According to r2SCAN, ScHfCS (P-3m1) has a DOS at EF of 0.22 per eV per atom.
At the r2SCAN level, Sc3Zn2Al2 (C2/m) shows a DOS at EF of 0.39 per eV per atom.
At the r2SCAN level, CaLa4Ga5 (P4/mmm) shows a DOS at EF of 0.50 per eV per atom.
At the r2SCAN level, MnPt2 (Cmcm) shows a DOS at EF of 0.62 per eV per atom.
At the r2SCAN+rVV10 level, CuTe4TlU (P21/m) shows a DOS at EF of 0.20 per eV per atom.
At the r2SCAN level, Ir2La3Pt2Si4 (Immm) shows a DOS at EF of 0.60 per eV per atom.
According to r2SCAN+rVV10, Rb4Ce3HfSe8 (R-3m) has a DOS at EF of 0.48 per eV per atom.
At the r2SCAN level, Al2CoHf3Zr3 (P-62m) shows a DOS at EF of 1.14 per eV per atom.